- H-covered Si(110), neutral S atom on Si's site, 1.25 nm² cell: r2SCAN+rVV10 mean length of the S atom's bonds to the host (in the second atomic layer) 2.44 Å, mean length of the S atom's bonds to the host (in the third atomic layer) 2.46 Å, mean length of the S atom's bonds to the host (in the fourth atomic layer) 2.46 Å, mean length of the S atom's bonds to the host (in the sixth atomic layer) 2.46 Å, mean length of the S atom's bonds to the host (in the top atomic layer, without that site's H) 2.30 Å